First-principles data

Compound; Space group; Case; Functional; Remark; E_form at the VBM (q = -3) [eV]
ferroelectric LiNbO3; R3c; Fe on Li's site, in the growth that favours it most, with chemical potentials relative to the elements of 0 eV for Fe and -2.33 eV for Li; r²SCAN with HSE06 band edges; "the defect may not keep this charge in a larger cell; not checked against measurements"; 15.61